First-principles data

With r2SCAN+rVV10, we obtain for the reaction H2O(g) → OH* + H* (dissociative adsorption; OH goes to the Ga atom and H to the N atom) at two top atoms that face each other across a trough (bare Ga and bare N) on clean GaN(10-10) (1.32 nm² cell) a length of the new O-Ga bond in the product of 1.83 Å and a length of the new H-N bond in the product of 1.03 Å.